DFT results

aqueous [Ir(C₃H₂O₄)(H₂O)₄]⁺ ion, octahedral, singlet, ligand bound by 2 carboxyl O; ligand, in any protonation state: malonate | ωB97M-V/SMD//B3LYP-D4 with no outer waters | Wiberg bond order from Ir to the ligand's carboxyl O 0.47 | lowest Wiberg bond order from Ir to water 0.33 | highest Wiberg bond order from Ir to water 0.38